First-principles data

With DFT-r2SCAN, we obtain for manganese diffusing interstitially in NiSi (Pnma, #62) (lattice constants ordered as b < a < c) a net Bader charge of the Mn atom in the transition state of -0.04 e, a magnetic moment of Mn at the transition state of 2.06 μB, a defect relaxation volume in the saddle-point configuration of 18.9 Å^3, a shortest Mn–Si separation in the transition-state geometry of 2.18 angstrom and a shortest Mn–Ni separation in the transition-state geometry of 2.38 angstrom.